First-principles data

Q: What does PBEsol on r2SCAN geometries give for Sb diffusing by the vacancy mechanism in cubic ruthenium aluminide in Pm3̄m, no. 221 (from Sb_Ru plus V_Ru, ground-state pair has Sb moved to the Al sublattice, rich-limit chemical potentials from the elements or vanishing vacancy formation energy, competing compounds neglected) (remark: the same calculation in r2SCAN missed its lab check; may not be converged with the cell's size; an upper bound; diffusion in real samples may be far faster)?
A: The Q with thermal equilibrium vacancies (Ru-rich limit) is 4.05 eV and the Q with thermal equilibrium vacancies (Al-rich limit) is 2.79 eV.

Task: estimate the r2SCAN on HSE06 geometries result for a pair made of S incorporated on the O sublattice and Ti incorporated on the Hf sublattice in monoclinic hafnia (charge +1, spin 1/2, on the O site with 3 Hf at a mean 2.08 Å, about C1 symmetry, nucleus: O with 3 Hf at 2.07 to 2.13 Å, 3.05 Å from the atom with the most spin) (remark: this charge is never the stable one; in a test radical the isotropic part was over 25% off the all-electron value).
Answer: ¹⁷O Fermi contact term -7.74 MHz and uniaxial hyperfine constant b of the oxygen-17 nucleus (A∥ = a + 2b) -4.17 MHz

Task: estimate the RPBE-D3//r2SCAN+rVV10 result for GaEt3 adsorbed on fluorinated bixbyite In2O3(111), with 3.4 bridging F per nm² (coverage 0.56 per nm², reacted: split into GaC4H10 (on F and O) and C2H5 (on O), 1 Ga-C bond opened) (remark: not checked against measurements; electrons probably enter the slab's conduction band, so it's sensitive to the cell and method; other products may be lower).
Answer: energy of reactive adsorption from the gas phase, negative for exothermic adsorption -2.02 eV

Q: What does G0W0@ωB97X-D3(BJ)//ωB97X-D3(BJ) give for gaseous RuH(CO)3 (name: tricarbonylhydridoruthenium) (remark: not checked against measurements)?
A: The binding energy of occupied level 7, counted from the highest, with levels of like energy grouped is 10.5 eV, the binding energy of occupied level 8, counted from the highest, with levels of like energy grouped is 14.5 eV, the binding energy of occupied level 9, counted from the highest, with levels of like energy grouped is 15.6 eV, the binding energy of occupied level 10, counted from the highest, with levels of like energy grouped is 15.7 eV, the binding energy of occupied level 11, counted from the highest, with levels of like energy grouped is 16.2 eV and the binding energy of occupied level 12, counted from the highest, with levels of like energy grouped is 16.5 eV.

Q: What does HSE06 give for a pair made of N incorporated on the O sublattice and N incorporated on the O sublattice in monoclinic zirconium dioxide in P2₁/c, no. 14 (charge +3, spin 1/2, on the O site with 3 Zr at a mean 2.09 Å and the O site with 3 Zr at a mean 2.09 Å, about C1 symmetry, nucleus: O with 4 Zr at 2.15 to 2.27 Å, 2.99 Å from the atom with the most spin) (remark: the sign means little, as η is near 1)?
A: The eQV_zz/h at the ¹⁷O nucleus is -0.52 MHz and the asymmetry parameter η is 0.97.

Task: estimate the r2SCAN result for a pair made of F incorporated on the Te sublattice and a vacant Cd site in zinc-blende cadmium telluride in F4̄3m, no. 216 (charge -1, atom: Cd with 1 F at 2.21 Å and 3 Te at 2.82 to 2.88 Å, 2.2 Å from the defect).
Answer: net Bader charge on Cd in the ground state 0.81 e and change in Cd Bader charge relative to the perfect crystal 0.21 e

Q: What does LAK on r2SCAN geometries give for an In atom (bonded to 5 O; 2.73 Å from the defect) at interstitial H (charge +1; as a hydroxyl; nearest metals Zn at 2.3 Å, In at 2.7 Å, Zn at 2.8 Å, In at 2.9 Å and Zn at 3.0 Å) in amorphous In-Zn oxide (In:Zn = 1:2) (remark: such values missed their lab check, which had only other elements; a learned potential made the glass; includes a lasting rearrangement of the glass)?
A: The C_Q(¹¹⁵In) is 151 MHz.

Task: estimate the binary-encounter-Bethe (BEB) theory on G0W0 levels//ωB97X-D3(BJ) result for gaseous FeBr(CO) (name: bromo(carbonyl)iron) (remark: not checked against measurements).
Answer: maximum total electron ionization cross section σ_max 10.9 Å² and incident electron energy at maximum ionization cross section 84 eV

Task: estimate the PBEsol result for the band of the Si-O stretch of OH bonded to Si (mixed with the bend of OH bonded to Si; motion of the slab's own bonds; the higher in wavenumber of 2 such; one mode per cell) at the reacting site after the step O-H* + O-MoCl4* → (O)2MoCl3* + HCl (earlier: MoCl5 binds at O-H and loses Cl as HCl) on a-SiO₂ (4.1 OH/nm²) (1.5 nm² supercell) (remark: such values missed their lab check in r2SCAN+rVV10; one small patch, and a learned potential made the glass; another conformer than in r2SCAN+rVV10; the product may have lower forms).
Answer: harmonic frequency ω 1052 cm⁻¹

Task: estimate the ωB97X-D3(BJ) result for gaseous Co(NH2)(cod)⁻ (doublet, anion of: amido(1,5-cyclooctadiene)cobalt).
Answer: zero-point energy EZP 5.537 eV

Q: What does r2SCAN+rVV10 give for the reaction Si-C + H2S → Si-SH + H-C of one molecule with one Si-C bond in organosilicate glass (SiCOH) with CH2 as a quarter of its bridges (modelled as Si32C16O48H32) (at one 1.87 Å bond picked for a low transition state, with the attacked Si bonded to 2 O and 2 C, and the leaving C to 2 H and 2 Si at angles of 109°, 110° and 111° to the bond) (remark: the glass is a bond-switching model)?
A: The ZPE correction to the energy of the reactant complex (relative to the isolated molecule and pristine glass) is 0.06 eV, the zero-point energy correction to the transition-state energy relative to the free gas and the empty glass is 0.02 eV and the change in zero-point energy on reaction (from the free molecule and the empty glass) is 0.17 eV.

Q: What does r2SCAN give for P at an interstitial site in antiferroelectric PZO?
A: The d_min(P–O), q = +5 is 1.53 Å, the d_min(P–O), q = +3 is 1.58 Å, the d_min(P–O), q = -1 is 1.77 Å and the d_min(P–Pb), q = -3 is 2.54 Å.

Q: What does transition-state theory on r2SCAN+rVV10 give for a single Ni adatom on bare CoSi2(111), ending in a Si-Co-Si trilayer (remark: this method missed its lab check on barriers)?
A: The hopping rate per path in the easiest direction at 25 °C is 2.2e-19 s⁻¹, the hopping rate per path in the easiest direction at 100 °C is 5.4e-13 s⁻¹, the hopping rate per path in the easiest direction at 250 °C is 1e-05 s⁻¹ and the hopping rate per path in the easiest direction at 400 °C is 0.11 s⁻¹.

Task: estimate the B2GP-PLYP-D3(BJ)//ωB97X-D3(BJ) result for the gas-phase dissociative ionization e⁻ + WO2(OtBu)2 → WO(OtBu)2 + O⁺ + 2 e⁻ (remark: not checked against measurements).
Answer: thermochemical onset at 0 K 20.76 eV

Task: estimate the r2SCAN on r2SCAN+rVV10 geometries result for a C atom (bonded to O and 3 C) of intact adsorbed tBuOH on Ir(111), with a quarter layer of O in fcc hollows (2×2) (coverage 0.98 per nm²).
Answer: net Bader charge of the carbon atom in the ground state 0.43 e, C Bader charge (core-hole state, incl. hole charge) -0.62 e and increase in the adsorbate's Bader electron population with the core hole (an overestimate of the charge transfer) 0.33

Task: estimate the r2SCAN result for Si_Ga at the Ga core of the 30° Shockley partial dislocation in cubic gallium antimonide in F4̄3m, no. 216 (Burgers vector 1/6⟨112⟩, line along ⟨110⟩, glide plane (111), core structure: glide set, with its core atoms paired along the line, one defect per 17.3 Å of line).
Answer: d_min(Si–X) in bulk, X = any neighboring atom, charge state +1 2.63 Å and q_Löwdin(Si), bulk, defect charge +1 0.02 e